At the SevenNet-0 (machine-learned potential) level, WTaCN (Pmm2, orthorhombic) shows a formation energy per atom of -0.31 eV atom⁻¹.